Crystal  Symmetry  Case  Method  Result
Hg2Cd4SSe5  P3m1, trigonal  (11-20) plane strained biaxially by -0.8%  Stillinger-Weber (force field)  E_strain 1.104 meV atom⁻¹; half-trace of the in-plane stress tensor (compression negative) -0.825 GPa
Bi2MnCa  P4/nmm, tetragonal  (100) plane strained biaxially by +2.4%  MACE-MPA-0 (machine-learned potential)  E_strain 6.246 meV atom⁻¹; half-trace of the in-plane stress tensor (compression negative) 1.422 GPa
In3Ga3NAs5  Pm  +1.6% uniaxial strain along [001], other dimensions held  PET-OMat-S (machine-learned potential)  E_strain 2.287 meV atom⁻¹; uniaxial stress (+ tensile, − compressive) 1.861 GPa
PbHgNa2Li4  P4/mmm, tetragonal  +1.6% equibiaxial strain in (001), other strain components zero  PET-OMAD-S (machine-learned potential)  E_strain 1.416 meV atom⁻¹; half-trace of the in-plane stress tensor (compression negative) 0.688 GPa
Bi6TeSe5  P3m1, trigonal  (0001) plane strained biaxially by -1%  GFN1-xTB (tight binding)  E_strain 1.174 meV atom⁻¹; half-trace of the in-plane stress tensor (compression negative) -0.680 GPa
monoclinic indium digermanate  -  +0.5% strain applied along the [001] axis  PBE+D3(BJ)  E_strain 0.143 meV atom⁻¹; uniaxial stress (+ tensile, − compressive) 0.620 GPa
LaSO  Cmce, orthorhombic  +0.75% strain applied along the [100] axis  MACE-MPA-0 (machine-learned potential)  E_strain 0.289 meV atom⁻¹; uniaxial stress (+ tensile, − compressive) 0.658 GPa
WVC2  Pmm2, orthorhombic  (001) plane strained biaxially by -4.5%  MACE-MPA-0 (machine-learned potential)  E_strain 102.4 meV atom⁻¹; half-trace of the in-plane stress tensor (compression negative) -39.61 GPa